First-principles data

[r2SCAN meta-GGA] Ca₃Ga₂Al₉ (Immm, No. 71): resistivity times mean free path along worst axis = 24.5 ×10⁻¹⁶ Ω m²
[r2SCAN meta-GGA] CrCo₂Ni₉ (P4/mmm, No. 123): resistivity times mean free path along worst axis = 12.6 ×10⁻¹⁶ Ω m², spin polarisation of current = 14 %
[r2SCAN meta-GGA] TiCoSi (P6̄2m, No. 189): resistivity times mean free path along worst axis = 37.1 ×10⁻¹⁶ Ω m²
[r2SCAN meta-GGA] D022 Mn₃Ge: resistivity times mean free path along worst axis = 15.0 ×10⁻¹⁶ Ω m², spin polarisation of current = -50 %
[r2SCAN meta-GGA] Zr₂Se₃ (C2/m, No. 12): resistivity times mean free path along worst axis = 26.7 ×10⁻¹⁶ Ω m²
[r2SCAN+rVV10] BaMo₆Te₈ (R3̄, No. 148): resistivity times mean free path along worst axis = 114 ×10⁻¹⁶ Ω m²
[r2SCAN meta-GGA] TiMn₂GaC₂ (P6₃/mmc, No. 194): resistivity times mean free path along worst axis = 55.3 ×10⁻¹⁶ Ω m²
[r2SCAN meta-GGA] Nb₄W₃Cr (P4/mmm, No. 123): resistivity times mean free path along worst axis = 11.3 ×10⁻¹⁶ Ω m²
[r2SCAN meta-GGA] ScPdZn (P-62m): resistivity times mean free path along worst axis = 15.4 ×10⁻¹⁶ Ω m²
[r2SCAN meta-GGA] Y₃ZnS₂ (Immm, No. 71): resistivity times mean free path along worst axis = 26.5 ×10⁻¹⁶ Ω m²
[r2SCAN meta-GGA] La₂MnRh₃Ge₄ (P4̄m2, No. 115): resistivity times mean free path along worst axis = 66.9 ×10⁻¹⁶ Ω m²
[r2SCAN meta-GGA] Ca₃Si (Pnma, No. 62): resistivity times mean free path along worst axis = 435 ×10⁻¹⁶ Ω m²